According to a collision-limit estimate on PBE0-D3(BJ), the gas-phase reaction Ga(allyl)3 → Ga(allyl)2 + allyl (remark: not checked against measurements) has a log10 of the upper limit to the high-pressure-limit rate constant (s⁻¹) at 200 °C of -5.6, a log10 of the upper limit to the high-pressure-limit rate constant (s⁻¹) at 300 °C of -1.3 and a log10 of the upper limit to the high-pressure-limit rate constant (s⁻¹) at 400 °C of 1.8.
According to a collision-limit estimate on ωB97M-V//PBE0-D3(BJ), the gas-phase reaction GeMe3(Me-amd) → GeMe2(Me-amd) + Me (Me-amd: N,N'-dimethylacetamidinato) (remark: not checked against measurements) has a log10 of the upper limit to the high-pressure-limit rate constant (s⁻¹) at 200 °C of -17.9, a log10 of the upper limit to the high-pressure-limit rate constant (s⁻¹) at 300 °C of -11.5 and a log10 of the upper limit to the high-pressure-limit rate constant (s⁻¹) at 400 °C of -7.0.
At the a collision-limit estimate on r²SCAN-D4//PBE0-D3(BJ) level, the gas-phase reaction TiCp(OtBu)3 → TiCp(OtBu)2 + OtBu (remark: not checked against measurements) shows a log10 of the upper limit to the high-pressure-limit rate constant (s⁻¹) at 200 °C of -18.8, a log10 of the upper limit to the high-pressure-limit rate constant (s⁻¹) at 300 °C of -11.9 and a log10 of the upper limit to the high-pressure-limit rate constant (s⁻¹) at 400 °C of -7.0.
At the a collision-limit estimate on PBE0-D3(BJ) level, the gas-phase reaction GaH3(NH2Me) → GaH3 + MeNH2 (remark: not checked against measurements) shows a log10 of the upper limit to the high-pressure-limit rate constant (s⁻¹) at 200 °C of 6.2, a log10 of the upper limit to the high-pressure-limit rate constant (s⁻¹) at 300 °C of 8.1 and a log10 of the upper limit to the high-pressure-limit rate constant (s⁻¹) at 400 °C of 9.4.
According to a collision-limit estimate on r²SCAN-D4//PBE0-D3(BJ), the gas-phase reaction Ru(CO)4(py) → Ru(CO)3(py) + CO (py: pyridine) (remark: not checked against measurements) has a log10 of the upper limit to the high-pressure-limit rate constant (s⁻¹) at 200 °C of 3.6, a log10 of the upper limit to the high-pressure-limit rate constant (s⁻¹) at 300 °C of 6.1 and a log10 of the upper limit to the high-pressure-limit rate constant (s⁻¹) at 400 °C of 7.8.
At the a collision-limit estimate on ωB97M-V//PBE0-D3(BJ) level, the gas-phase reaction [MoF5]2 → 2 MoF5 (remark: not checked against measurements; a ground state's spin is unsure) shows a log10 of the upper limit to the high-pressure-limit rate constant (s⁻¹) at 200 °C of 7.0, a log10 of the upper limit to the high-pressure-limit rate constant (s⁻¹) at 300 °C of 9.3 and a log10 of the upper limit to the high-pressure-limit rate constant (s⁻¹) at 400 °C of 10.8.
According to a collision-limit estimate on ωB97M-V//PBE0-D3(BJ), the gas-phase reaction AlMeCl2(AsH3) → AlMeCl2 + AsH3 (remark: not checked against measurements; at the collision or kT/h limit) has a log10 of the upper limit to the high-pressure-limit rate constant (s⁻¹) at 400 °C of 13.1.
At the a collision-limit estimate on PBE0-D3(BJ) level, the gas-phase reaction Sn(iBu)4 → Sn(iBu)3 + iBu (remark: not checked against measurements) shows a log10 of the upper limit to the high-pressure-limit rate constant (s⁻¹) at 200 °C of -8.7, a log10 of the upper limit to the high-pressure-limit rate constant (s⁻¹) at 300 °C of -3.5 and a log10 of the upper limit to the high-pressure-limit rate constant (s⁻¹) at 400 °C of 0.2.
At the a collision-limit estimate on ωB97M(2)//PBE0-D3(BJ) level, the gas-phase reaction MoOF3 → MoOF2 + F (remark: not checked against measurements) shows a log10 of the upper limit to the high-pressure-limit rate constant (s⁻¹) at 200 °C of -33.2, a log10 of the upper limit to the high-pressure-limit rate constant (s⁻¹) at 300 °C of -24.5 and a log10 of the upper limit to the high-pressure-limit rate constant (s⁻¹) at 400 °C of -18.4.
At the a collision-limit estimate on r²SCAN-D4//PBE0-D3(BJ) level, the gas-phase reaction CoCp(CO)(thf) → CoCp(thf) + CO (thf: tetrahydrofuran) (remark: not checked against measurements; the functionals disagree widely; a ground state's spin is unsure) shows a log10 of the upper limit to the high-pressure-limit rate constant (s⁻¹) at 200 °C of -1.7, a log10 of the upper limit to the high-pressure-limit rate constant (s⁻¹) at 300 °C of 1.8 and a log10 of the upper limit to the high-pressure-limit rate constant (s⁻¹) at 400 °C of 4.2.
At the a collision-limit estimate on PBE0-D3(BJ) level, the gas-phase reaction SiCp(NMe2)3 → SiCp(NMe2)2 + NMe2 (remark: not checked against measurements) shows a log10 of the upper limit to the high-pressure-limit rate constant (s⁻¹) at 200 °C of -20.9, a log10 of the upper limit to the high-pressure-limit rate constant (s⁻¹) at 300 °C of -13.6 and a log10 of the upper limit to the high-pressure-limit rate constant (s⁻¹) at 400 °C of -8.5.
At the a collision-limit estimate on CCSD(T)//PBE0-D3(BJ) level, the gas-phase reaction Se(OSiMe3)2 → Se(OSiMe3) + OSiMe3 (remark: not checked against measurements) shows a log10 of the upper limit to the high-pressure-limit rate constant (s⁻¹) at 200 °C of -13.0, a log10 of the upper limit to the high-pressure-limit rate constant (s⁻¹) at 300 °C of -7.2 and a log10 of the upper limit to the high-pressure-limit rate constant (s⁻¹) at 400 °C of -3.1.